Simulation summary

Zr2Nb3N5 (space group R-3m), at 3 GPa / r2SCAN meta-GGA (remark: doubtful) / density of electronic states g(E) within roughly 0.2 eV on either side of the Fermi level 0.441 states/eV per atom
CoCuAl5 (space group Cm), +1.2% uniaxial strain along [010] / DFT-LDA / density of electronic states g(E) within roughly 0.2 eV on either side of the Fermi level 0.354 states/eV per atom / strain energy E_s 1.248 meV per atom / σ_uniaxial (tensile > 0) 2.423 GPa
ZrNbF6 (space group Fm-3m) / PBE+U / density of electronic states g(E) within roughly 0.2 eV on either side of the Fermi level 1.079 states/eV per atom
HfTiN2 (space group Pmmn, #59), +1.5% biaxial strain in the (001) plane / r2SCAN meta-GGA / density of electronic states g(E) within roughly 0.2 eV on either side of the Fermi level 0.373 states/eV per atom